DFT results

With r²SCAN linear response, we obtain for RbFeO2 (Ima2, no. 46) a magnon bandwidth from linear-response theory of 185 meV, a θCW (linear response) of -1518 K and a magnon velocity vm calculated by the linear-response method of 59.6 km s⁻¹.
With DFT-HSE06, we obtain for NaLiF2 (I41/amd, no. 141) a calculated smallest valence-to-conduction band separation at the same k-point of 9.59 eV.
Calculations on TiTaB4 (Cmcm, no. 63) with DFT-r2SCAN yield a mass per unit volume of 8.54 g/cc, an energy relative to the most stable decomposition products of 3 meV per atom, an E_coh of 7.17 eV/atom and a Fermi-level density of states of 0.23 per eV per atom.
Calculations on ScZr2Ni4Al2Si2 (Immm, no. 71) with DFT-PBE yield a mass per unit volume of 5.75 g/cc, an E_coh of 5.41 eV/atom and a Fermi-level density of states of 0.57 per eV per atom.
With r²SCAN+rVV10, we obtain for RbKBr (P3m1, no. 156) a mass per unit volume of 2.16 g/cc, an energy relative to the most stable decomposition products of 64 meV per atom, an E_coh of 2.34 eV/atom and a Fermi-level density of states of 0.29 per eV per atom.
Calculations on Lu2GeMoO8 (I-4, no. 82) with DFT-r2SCAN yield a mass per unit volume of 7.82 g/cc, an energy relative to the most stable decomposition products of -21 meV per atom and an E_coh of 6.28 eV/atom.
With r²SCAN+rVV10, we obtain for NbSiSeBr7 (C2) a magnetic moment of 0.00 Bohr magnetons per atom.
With DFT-HSE06, we obtain for HgBrCl (Pnma, no. 62) a calculated smallest valence-to-conduction band separation at the same k-point of 3.59 eV.
With DFT-r2SCAN, we obtain for GdBi2O4F (I-4m2, no. 119) a mass per unit volume of 8.17 g/cc, an energy relative to the most stable decomposition products of 32 meV per atom and an E_coh of 4.91 eV/atom.
With DFT-r2SCAN, we obtain for Hf3Zn4Ge2 (P-62m, no. 189) a cell volume per atom of 16.6 Å3/atom.
Calculations on Se3I2Br2 (P-1, no. 2) with r²SCAN+rVV10 yield a cell volume per atom of 34.8 Å3/atom.
Calculations on LiZn2AlS4 (Pmn21, no. 31) with DFT-PBE yield a cell volume per atom of 20.1 Å3/atom.